Formula  Symmetry  System  Theory  Remark  Cu-rich equilibrium activation enthalpy of diffusion via V_Al, with its most stable site as the zero of energy [eV]  Q (V_Al mechanism, equilibrium, Al-rich, from the most stable site) [eV]
CuAl2  I4/mcm, #140  In dissolved, chemical-potential range limited by precipitation of the pure elements or by vacancies forming spontaneously, without other compounds as competing phases  r2SCAN  this method missed its lab check  1.61  1.85